Computed values

Task: estimate the transition-state theory on RPBE with r2SCAN+rVV10's prefactor result for a single Ru atom adsorbed on a pseudomorphic Ag bilayer on W(110) (remark: not checked against measurements; a lower route may have been missed; a lower site may have been missed; the adatom is partly embedded, or the surface buckles under it; probably depends on the cell's size; the added element's arrangement is assumed).
Answer: per-path rate constant for hopping in the lowest-barrier direction at 25 °C 1e+07 s⁻¹, per-path rate constant for hopping in the lowest-barrier direction at 100 °C 1.2e+08 s⁻¹, per-path rate constant for hopping in the lowest-barrier direction at 250 °C 2.2e+09 s⁻¹ and per-path rate constant for hopping in the lowest-barrier direction at 400 °C 1.1e+10 s⁻¹

Task: estimate the transition-state theory on PBEsol with r2SCAN+rVV10's prefactor result for an Pt adatom on Pt(111) (remark: the same calculation in r2SCAN+rVV10 missed its lab check on barriers).
Answer: per-path rate constant for hopping in the lowest-barrier direction at 25 °C 4.8e+06 s⁻¹, per-path rate constant for hopping in the lowest-barrier direction at 100 °C 6.6e+07 s⁻¹, per-path rate constant for hopping in the lowest-barrier direction at 250 °C 1.3e+09 s⁻¹ and per-path rate constant for hopping in the lowest-barrier direction at 400 °C 6.9e+09 s⁻¹

Q: What does transition-state theory on PBEsol with r2SCAN+rVV10's prefactor give for one adsorbed Ta atom on an Cu(100) substrate (remark: the same calculation in r2SCAN+rVV10 missed its lab check on barriers; functionals disagree on its spin)?
A: The per-path rate constant for hopping in the lowest-barrier direction at 25 °C is 0.064 s⁻¹, the per-path rate constant for hopping in the lowest-barrier direction at 100 °C is 34 s⁻¹, the per-path rate constant for hopping in the lowest-barrier direction at 250 °C is 44000 s⁻¹ and the per-path rate constant for hopping in the lowest-barrier direction at 400 °C is 2.3e+06 s⁻¹.

Q: What does transition-state theory on PBEsol give for one Ir adatom on strained Rh(111) (ε_xx = ε_yy = +3%) (remark: not checked against measurements; functionals disagree on its spin)?
A: The per-path rate constant for hopping in the lowest-barrier direction at 25 °C is 14000 s⁻¹, the per-path rate constant for hopping in the lowest-barrier direction at 100 °C is 690000 s⁻¹, the per-path rate constant for hopping in the lowest-barrier direction at 250 °C is 5.6e+07 s⁻¹ and the per-path rate constant for hopping in the lowest-barrier direction at 400 °C is 6.4e+08 s⁻¹.

Task: estimate the transition-state theory on RPBE with PBEsol's prefactor result for a single Ru adatom on Ir(110) (remark: the same calculation in r2SCAN+rVV10 missed its lab check on barriers; functionals disagree on its spin).
Answer: per-path rate constant for hopping in the lowest-barrier direction at 25 °C 0.41 s⁻¹, per-path rate constant for hopping in the lowest-barrier direction at 100 °C 130 s⁻¹, per-path rate constant for hopping in the lowest-barrier direction at 250 °C 92000 s⁻¹ and per-path rate constant for hopping in the lowest-barrier direction at 400 °C 3.5e+06 s⁻¹

Task: estimate the transition-state theory on PBEsol with r2SCAN+rVV10's prefactor result for a single Zn adatom on Mo(110) (remark: the same calculation in r2SCAN+rVV10 missed its lab check on barriers).
Answer: per-path rate constant for hopping in the lowest-barrier direction at 25 °C 1.4e+08 s⁻¹, per-path rate constant for hopping in the lowest-barrier direction at 100 °C 9.4e+08 s⁻¹, per-path rate constant for hopping in the lowest-barrier direction at 250 °C 8.3e+09 s⁻¹ and per-path rate constant for hopping in the lowest-barrier direction at 400 °C 2.8e+10 s⁻¹

Task: estimate the transition-state theory on rev-vdW-DF2 with r2SCAN+rVV10's prefactor result for a single W adatom on bare TiN(100) (remark: the same calculation in r2SCAN+rVV10 missed its lab check on barriers).
Answer: per-path rate constant for hopping in the lowest-barrier direction at 25 °C 830 s⁻¹, per-path rate constant for hopping in the lowest-barrier direction at 100 °C 58000 s⁻¹, per-path rate constant for hopping in the lowest-barrier direction at 250 °C 7.3e+06 s⁻¹ and per-path rate constant for hopping in the lowest-barrier direction at 400 °C 1.1e+08 s⁻¹

Task: estimate the transition-state theory on r2SCAN+rVV10 with PBEsol's prefactor result for one Ru adatom on Ru(0001) with substitutional Mn at x = 0.25 in the first atomic layer (remark: not checked against measurements; the added element's arrangement is assumed).
Answer: per-path rate constant for hopping in the lowest-barrier direction at 25 °C 0.0023 s⁻¹, per-path rate constant for hopping in the lowest-barrier direction at 100 °C 2.6 s⁻¹, per-path rate constant for hopping in the lowest-barrier direction at 250 °C 7800 s⁻¹ and per-path rate constant for hopping in the lowest-barrier direction at 400 °C 670000 s⁻¹

Q: What does transition-state theory on rev-vdW-DF2 with r2SCAN+rVV10's prefactor give for a single adatom of Cu on a one-layer-thick MoS2 sheet (remark: the same calculation in r2SCAN+rVV10 missed its lab check on barriers)?
A: The per-path rate constant for hopping in the lowest-barrier direction at 25 °C is 8e+08 s⁻¹, the per-path rate constant for hopping in the lowest-barrier direction at 100 °C is 4.5e+09 s⁻¹, the per-path rate constant for hopping in the lowest-barrier direction at 250 °C is 3.2e+10 s⁻¹ and the per-path rate constant for hopping in the lowest-barrier direction at 400 °C is 9.7e+10 s⁻¹.

Task: estimate the transition-state theory on HSE06//r2SCAN+rVV10 with r2SCAN+rVV10's prefactor result for a single Ru adatom on uncoated MgO(100) (remark: the same calculation in r2SCAN+rVV10 missed its lab check on barriers; assumes that the spin changes freely along the path).
Answer: per-path rate constant for hopping in the lowest-barrier direction at 25 °C 9.9e+07 s⁻¹, per-path rate constant for hopping in the lowest-barrier direction at 100 °C 7.3e+08 s⁻¹, per-path rate constant for hopping in the lowest-barrier direction at 250 °C 7.2e+09 s⁻¹ and per-path rate constant for hopping in the lowest-barrier direction at 400 °C 2.5e+10 s⁻¹

Q: What does transition-state theory on r2SCAN+rVV10 with RPBE's prefactor give for a single Ir adatom on Co(0001) under 1.5% of biaxial tension (remark: not checked against measurements; only a scale, as the barrier is under 3 kT)?
A: The per-path rate constant for hopping in the lowest-barrier direction at 25 °C is 1.6e+11 s⁻¹, the per-path rate constant for hopping in the lowest-barrier direction at 100 °C is 2.6e+11 s⁻¹, the per-path rate constant for hopping in the lowest-barrier direction at 250 °C is 4.6e+11 s⁻¹ and the per-path rate constant for hopping in the lowest-barrier direction at 400 °C is 6.3e+11 s⁻¹.

Q: What does transition-state theory on r2SCAN+rVV10 give for a single Si adatom on Si(111), with one H on each top Si atom (remark: this method missed its lab check on barriers; it has partly or wholly broken a bond of the surface; the prefactor is assumed, and may be tenfold off)?
A: The per-path rate constant for hopping in the lowest-barrier direction at 25 °C is 1.2e-08 s⁻¹, the per-path rate constant for hopping in the lowest-barrier direction at 100 °C is 0.00021 s⁻¹, the per-path rate constant for hopping in the lowest-barrier direction at 250 °C is 17 s⁻¹ and the per-path rate constant for hopping in the lowest-barrier direction at 400 °C is 9300 s⁻¹.